Calculated properties

* CuAlGe(110) surface in F-43m, film thickness 4.1 Å: r2SCAN+D3(BJ)-ATM+SOC surface energy 1.2 J/m²
* SrNi2P2(100) surface in I4/mmm, film thickness 11.7 Å: HSE06 (remark: doubtful: it includes the strain energy of another functional's geometry) surface energy 1.0 J/m²
* Pt4Cu5 in I4/mmm, (001) surface, 5.7 Å film: WC (remark: doubtful: it includes the strain energy of another functional's geometry) surface energy 2.4 J/m²
* RuWO5(100) surface in Pmma, film thickness 3.8 Å: PBEsol surface energy 0.7 J/m²
* Na3SmBr6(11-20) surface in R-3, film thickness 7.4 Å: MACE-MPA-0 (machine-learned potential) surface energy 0.2 J/m²
* Nb2W4Mo3 in P-3m1, (0001) surface, 8.2 Å film: HSE06 (remark: doubtful: it includes the strain energy of another functional's geometry) surface energy 3.4 J/m²
* Ta5Rh(010) surface in Cmmm, film thickness 20.3 Å: MS-PBEl (remark: doubtful: it includes the strain energy of another functional's geometry) surface energy 2.9 J/m²
* NiCu5(10-10) surface in P-3m1, film thickness 4.3 Å: r2SCAN surface energy 1.9 J/m²
* IrCu(001) surface in P4/nmm, film thickness 14.0 Å: PBEsol surface energy 3.8 J/m²
* MgCdTe2(11-20) surface in R3m, film thickness 6.9 Å: HSE12 (remark: doubtful: it includes the strain energy of another functional's geometry) surface energy 0.3 J/m²
* L12 YbIn3(111) surface, film thickness 10.5 Å: HSE06 (remark: doubtful: it includes the strain energy of another functional's geometry) surface energy 0.7 J/m²
* Ba2Ca2SbBiS(100) surface in I4mm, film thickness 10.4 Å: rev-vdW-DF2 (remark: doubtful: it includes the strain energy of another functional's geometry) surface energy 0.6 J/m²
* Y3NiIn3Sn2 in P-62m, (10-10) surface, 13.0 Å film: r2SCAN surface energy 0.8 J/m²
* BaPdO3(100) surface in C2/m, film thickness 14.6 Å: MACE-MPA-0+D3(BJ) (machine-learned potential) surface energy 0.7 J/m²
* Ag2V3S6Se in P-62m, (10-10) surface, 4.7 Å film: r2SCAN surface energy 1.0 J/m²
* RhZn2Ga(010) surface in P2_1/m, film thickness 4.1 Å: PBEsol surface energy 1.3 J/m²
* VMoO5(010) surface in Cm, film thickness 7.4 Å: BLYP (remark: doubtful: it includes the strain energy of another functional's geometry) surface energy 0.5 J/m²
* EuSnF7 in P21, (001) surface, 8.1 Å film: SevenNet-l3i5 (machine-learned potential) surface energy 0.3 J/m²
* B1 CrN(001) surface, film thickness 6.1 Å: CHGNet 0.3.0 (machine-learned potential) (remark: not the ground state) surface energy 0.4 J/m²
* Pb4CdS5(010) surface in Immm, film thickness 11.7 Å: LDA (remark: doubtful: it includes the strain energy of another functional's geometry) surface energy 0.4 J/m²
* IrSbAs in P21/c, (001) surface, 5.9 Å film: PET-MAD-S 1.6+D3(BJ) (machine-learned potential) surface energy 1.5 J/m²
* CdHgSe2(010) surface in Cm, film thickness 6.5 Å: PBEsol surface energy 0.3 J/m²
* Ni3Sb2As2(010) surface in P2_1/c, film thickness 15.9 Å: r2SCAN+rVV10 surface energy 1.1 J/m²
* Co2PdAl3(110) surface in P4/mmm, film thickness 4.0 Å: GAM (remark: doubtful: it includes the strain energy of another functional's geometry) surface energy 2.3 J/m²
* Hf4SnC2Se in P-6m2, (11-20) surface, 5.0 Å film: PBEsol surface energy 2.3 J/m²
* SrS3 in Aea2, (010) surface, 16.1 Å film: r2SCAN surface energy 0.3 J/m²
* HfSn2GeO8 in Immm, (010) surface, 10.0 Å film: mBEEF (remark: doubtful: it includes the strain energy of another functional's geometry) surface energy 1.1 J/m²
* V3Cr4(11-20) surface in R3m, film thickness 4.0 Å: SevenNet-l3i5 (machine-learned potential) surface energy 3.0 J/m²
* Pb5Se2Te3(11-20) surface in R-3m, film thickness 6.7 Å: HSE06 surface energy 0.4 J/m²
* Ca2Fe2Ge2N in C2/m, (010) surface, 9.8 Å film: BEEF-vdW (remark: doubtful: it includes the strain energy of another functional's geometry) surface energy 1.5 J/m²
* B-Ta2O5 in C2/c, (110) surface, 9.1 Å film: r2SCAN surface energy 1.1 J/m²
* CaMgLa2(110) surface in P4/mmm, film thickness 14.1 Å: WC (remark: doubtful: it includes the strain energy of another functional's geometry) surface energy 0.9 J/m²